Calculated properties

Formula  Space group  Functional  Remark  Formation energy from the elements [eV/atom]
HfGeSi  F222  MS2  doubtful: it includes the strain energy of another functional's geometry  -0.46
Pb2Mo3C3Sn2  P3m1  r2SCAN  doubtful: it includes the strain energy of another functional's geometry  0.43
In3Ga2AlSb6  Cm  PBEsol+D3(BJ)  doubtful: it includes the strain energy of another functional's geometry  0.01
Ca3FeTa2O9  C2  PBE+U  -  -3.20